Calculated properties

r²SCAN+rVV10 gives the reaction MoCl5 → MoCl4* + Cl* at a full inhibitor layer of benzenethiol (bound by PhSH → C6H5S* + ½ H2; 2.8 per nm²) on clean TiN(100) surface (1.78 nm² supercell) (remark: the inhibitors move aside, over an unknown barrier) a Bader partial charge on the reacting Ti atom in the transition-state structure of 1.96 e, a Bader partial charge on the reacting Mo atom in the transition-state structure of 1.62 e and a Bader partial charge on the reacting Cl atom in the transition-state structure of -0.64 e.